Compound, Symmetry, Method, E_form [eV/atom]
Ca11ZnSb9, Iba2, r²SCAN+rVV10, -1.15
ZrTi5Mn4, P4/mmm, r2SCAN, -0.07
CuSbF5, C2/c, r²SCAN+U+rVV10, -2.18
Pa4CmO10, R-3m, r2SCAN, -3.85
Ag3PaCl8, C222, r²SCAN+rVV10, -1.37
Cs2Rb2IrO4, C2/m, r2SCAN, -1.33
Rb2B2S7, C2/c, r²SCAN+rVV10, -0.78
YCoGa, P-62m, r2SCAN, -0.36
Ru2AlGe, Fm-3m, r2SCAN, -0.51
BaAu2Al3, C2/m, r2SCAN, -0.57
Na3Li3CoCl8, R-3m, r²SCAN+U, -1.86
Ac2MnSnO6, C2/m, r²SCAN+U, -2.93
MnCr2O4, Pnma, r²SCAN+U, -2.26
SrPt2CuGa, I-4m2, r2SCAN, -0.68
KNaReH9, Pnma, r2SCAN, -0.32
CsAgB2Cl8, P-3, r²SCAN+rVV10, -1.32
FeCo3, I4/mmm, r2SCAN, -0.01
La2Co2Sn, Cmmm, r2SCAN, -0.32
RbTlAgF6, C2, r2SCAN, -1.99
Ca3LaSb3, P213, r²SCAN+rVV10, -1.32
Ba2Fe2As4O11, I4/mcm, r²SCAN+U, -1.99
Zr6FePd2, P-62m, r2SCAN, -0.26
Zr2Au2In, P4/mbm, r2SCAN, -0.57
LiPSeS2, C2/m, r2SCAN, -0.63